First-principles data

crystal & system & theory & remark & result \\
\hline
clean (-111) surface of monoclinic HfO$_{2}$ & ordered monolayer of the phosphonic acid C18H39O3P (R-PO(OH)2 → RPO3H* + H*, R = octadecyl, H* on a surface anion), 1-molecule cell, 2.29 molecules/nm² & rev-vdW-DF2 & this kind of calculation missed its lab check; such changes were mostly too negative; protons moved, so the layer isn't quite the equation's product & work function change upon coating (vacuum level shift, no band bending) -1.28 eV \\
bare Ru(0001) surface & ordered monolayer of the thiol C12H23F3S (R-SH → RS* + ½ H2, R = 12,12,12-trifluorododecyl), 1-molecule cell, 3.17 molecules/nm² & BEEF-vdW on rev-vdW-DF2 geometries & this kind of calculation missed its lab check; such changes were mostly too negative & work-function modification Δϕ due to the coating -0.11 eV \\